Computed values

crystal	space group	case	functional	Tr(κ_ph)/3 at T = 300 K from the phonon Boltzmann equation at the r2SCAN level, with one atomic species assigned a different mass [W/(m·K)]	largest principal value of the r2SCAN BTE lattice thermal conductivity tensor at 300 K with the mass of one element artificially altered [W/(m·K)]	lowest directional κ_L at 300 K (r2SCAN, phonon BTE, mass of one element altered) [W/(m·K)]	r2SCAN-BTE phonon thermal conductivity anisotropy factor (highest/lowest direction) at 300 K after changing the atomic mass of one element	mean phonon thermal conductivity of the isotopically pure crystal at 300 K from the Boltzmann transport equation in r2SCAN, with the mass of one element altered [W/(m·K)]	average frequency-normalised phonon broadening at 300 K from Boltzmann transport in r2SCAN with a modified mass for one element [%]
ordered Hf₀.₅Ti₀.₅O₂	No. 29	temperature: 300, mass of: Ti, mass: 207.0	Boltzmann equation in r2SCAN, with Ti's mass set to 207	2.98	3.45	2.14	1.61	3.02	2.6
marcasite-type OsP₂	-	temperature: 300, mass of: P, mass: 4.0	Boltzmann equation in r2SCAN, with P's mass set to 4	124.49	131.79	116.97	1.13	157.38	0.3
LuAuO₂	No. 166	temperature: 300, mass of: Au, mass: 107.9	Boltzmann equation in r2SCAN, with Au's mass set to 107.9	8.47	9.12	7.17	1.27	8.47	4.2
YMg2ZnN3	P63/mmc	temperature: 300, mass of: Mg, mass: 65.4	Boltzmann equation in r2SCAN, with Mg's mass set to 65.4	11.10	12.61	8.07	1.56	11.79	1.4
chalcopyrite BeSiAs₂	-	temperature: 300, mass of: Be, mass: 65.4	Boltzmann equation in r2SCAN, with Be's mass set to 65.4	44.60	45.30	43.20	1.05	44.76	0.3
Dy₄O₃Cl₆	No. 162	temperature: 300, mass of: Cl, mass: 4.0	Boltzmann equation in r2SCAN+rVV10, with Cl's mass set to 4	8.15	11.83	0.78	15.09	8.24	1.8
LaAcAl₂O₆	No. 225	temperature: 300, grain: 20, mass of: Ac, mass: 139.0	Boltzmann equation in r2SCAN, with Ac's mass set to 139	9.01	9.01	9.01	1.00	9.06	2.2
YbHfO₃	No. 62	temperature: 300, mass of: Hf, mass: 45.0	Boltzmann equation in r2SCAN, with Hf's mass set to 45	5.05	5.46	4.57	1.19	5.09	2.5
Tb₂CdO₂Cl₄	No. 164	temperature: 300, mass of: Cd, mass: 24.3	Boltzmann equation in r2SCAN+rVV10, with Cd's mass set to 24.3	8.62	12.65	0.56	22.64	8.70	1.7
YAuO₂	No. 166	temperature: 300, grain: 20, mass of: Au, mass: 63.5	Boltzmann equation in r2SCAN, with Au's mass set to 63.5	5.50	5.95	4.60	1.29	5.50	6.2
CaBe₂As₂	No. 164	temperature: 300, grain: 50, mass of: Be, mass: 69.7	Boltzmann equation in r2SCAN+rVV10, with Be's mass set to 69.7	8.32	9.79	5.38	1.82	8.35	0.9
NaCaAs	No. 216	temperature: 300, mass of: As, mass: 209.0	Boltzmann equation in r2SCAN, with As's mass set to 209	6.09	6.09	6.09	1.00	6.11	1.9